Compound & System & Method & Remark & Result \\
\hline
α-cristobalite SiO2(101) with 4.9 single silanols per nm² & reaction O-Y(MeCp)2* + O3 → O-Y(MeCp)(MeCpO3)* (oxidant's insertion; following O-H* + Y(MeCp)3 → O-Y(MeCp)2* + MeCpH; the grafted Y is bonded to one O and one OH of the surface), 1.63 nm² cell & rev-vdW-DF2//r2SCAN+rVV10 & not checked against measurements; an electron probably moves on adsorption; its electronic state is in doubt; the surface has already gained unpaired spins & adsorption energy before reaction (negative if bound) -0.78 eV \\
Si(110) surface with each topmost Si atom bonded to one H atom & etch step Cl2(g) → Cl (on the site's neighbour Si) + Cl (on the site's own Si), with the surface's Si-Si parted (the first reaction of Cl2 near the Si-Si back bond of (*Si)(*SiH)2SiH), 1.25 nm² cell & HSE06-D3(BJ)//r2SCAN+rVV10 & not checked against measurements & reactant adsorption energy (negative if bound) -0.22 eV; E_rxn (product minus isolated reactants) -2.62 eV \\
clean (110) surface of GaAs & reaction In(CH3)3(g) → In(CH3)2* + CH3* (dissociative adsorption; In(CH3)2 goes to the As atom and CH3 to the Ga atom) at two bonded surface atoms (bare Ga and bare As), 1.35 nm² cell & RPBE//r2SCAN+rVV10 & not checked against measurements & adsorption energy before reaction (negative if bound) 0.17 eV; energy change on going from the separated reactants to the product -0.37 eV \\
β-Si3N4(0001), surface coverage 6.0 NH2 nm⁻² and 6.0 NH nm⁻² & reaction N-SiH2(NHtBu)* + NH2 → N-SiH2(NH2)* + NHtBu (ligand's substitution by a radical; following N-H* + SiH2(NHtBu)2 → N-SiH2(NHtBu)* + tBuNH2; the grafted Si is bonded to one NH of the surface), 1.50 nm² cell & HSE06-D3(BJ)//r2SCAN+rVV10 with a CCSD(T) cluster correction & not checked against measurements; the surface has already gained unpaired spins & adsorption energy before reaction (negative if bound) 0.01 eV \\
bare hexagonal La2O3(0001) & etch step CH3F(g) → CH3 (on 1 O) + F (on 3 La), with the surface's La-O formed (CH3F breaking its C-F bond), 1.20 nm² cell & HSE06-D3(BJ)//r2SCAN+rVV10 & not checked against measurements & reactant adsorption energy (negative if bound) -0.40 eV; E_rxn (product minus isolated reactants) -1.59 eV \\
clean AlN(000-1) 2x2, Al adatom model & reaction NH2N(CH3)2(g) → NH2* + N(CH3)2* (dissociative adsorption; NH2 goes to the N rest atom and N(CH3)2 to the Al adatom) at an adatom and the nearest rest atom (bare Al and bare N), 1.00 nm² cell & RPBE//r2SCAN+rVV10 & not checked against measurements & adsorption energy before reaction (negative if bound) -1.56 eV \\
hydroxylated α-Al2O3 substrate, (0001) face, bridging OH site density 15.3 nm⁻² & reaction O-H* + Ni(iPr-amd)2 → O-Ni(iPr-amd)* + HiPr-amd (first ligand exchange; iPr-amd = N,N'-diisopropylacetamidinato), 1.37 nm² cell & RPBE//r2SCAN+rVV10 & not checked against measurements & adsorption energy before reaction (negative if bound) 1.08 eV; reaction energy from separated reactants to separated products 0.87 eV; reaction energy at the most stable site found, from separated reactants to separated products 0.75 eV; energy change from separated reactants to products still adsorbed on the surface 1.95 eV; E_des (product) -1.08 eV \\
β-PbF2(111) & ligand transfer F* + SiHCl(CH3)2 → Cl* + SiHF(CH3)2, which hands Cl to a top Pb atom (originally bonded to 7 F), 1.35 nm² cell & r2SCAN+rVV10 & not checked against measurements & adsorption energy before reaction (negative if bound) -0.48 eV \\
hydroxylated monoclinic HfO2 (-111) with terminal OH, bridging OH and H2O densities of 2.3, 2.3 and 2.3 nm⁻² respectively & reaction O-H* + SiH3(NiPr2) → O-SiH3* + HNiPr2 (first ligand exchange), 1.31 nm² cell & rev-vdW-DF2//r2SCAN+rVV10 & not checked against measurements & adsorption energy before reaction (negative if bound) -0.58 eV; reaction energy from separated reactants to separated products -0.06 eV; reaction energy at the most stable site found, from separated reactants to separated products -0.86 eV \\
clean (110) surface of InAs & reaction SiH4(g) → SiH3* + H* (dissociative adsorption; SiH3 goes to the As atom and H to the In atom) at two bonded surface atoms (bare In and bare As), 1.57 nm² cell & HSE06-D3(BJ)//r2SCAN+rVV10 & not checked against measurements & adsorption energy before reaction (negative if bound) -0.43 eV; energy change on going from the separated reactants to the product 0.54 eV; E_rxn at the most stable site found (product vs. separated reactants) -0.61 eV \\
Ge(100)-(2×1) slab fully I-capped at the dimers, one I per dimer atom & etch step (*Ge)2(*GeI)GeI + Br(g) → (*Ge)2GeIBr + *GeI• (Br• breaking the Ge-Ge dimer bond), 1.28 nm² cell & RPBE//r2SCAN+rVV10 & not checked against measurements; its electronic state is in doubt; the radical is already chemically bound; without the halogen atom's spin-orbit coupling & adsorption energy before reaction (negative if bound) -0.10 eV \\
Si0.5Ge0.5(100)-2×1 with one H saturating the dangling bond of each dimer atom & etch step (*Ge)(*Si)(*SiH)GeH + H2O(g) → (*Si)(*SiH)GeH(OH) + *GeH (H2O breaking the Ge-Ge back bond), at the Ge that starts bonded to H at 1.54, Si at 2.40, Si at 2.46 and Ge at 2.44 Å, whose 2.44 Å bond breaks, 1.22 nm² cell & RPBE//r2SCAN+rVV10 & not checked against measurements; one random arrangement of the alloy & reactant adsorption energy (negative if bound) 0.08 eV; E_rxn (product minus isolated reactants) 1.21 eV \\